Calculated properties

At the v2-sregTM level, the (110) surface of Au5Zn2 in C2/c (9.1 Å film) shows an average DOS within approximately ±0.2 eV of the Fermi level of 0.306 states/eV per atom.